Simulation summary

amorphous InGaZnO4 of low density (4.75 g/cm³), Ga atom (bonded to 4 O; 3.51 Å from the defect) at an O vacancy (charge 0; the missing O was bonded to 2 Ga and 1 Zn; nearest metals Zn at 1.3 Å, Ga at 1.6 Å, Ga at 1.7 Å, Ga at 3.5 Å and In at 3.8 Å) by LAK on r2SCAN geometries (remark: such values missed their lab check; a learned potential made the glass; the sign means little, as η is near 1) → quadrupole coupling C_Q of ⁷¹Ga 11.6 MHz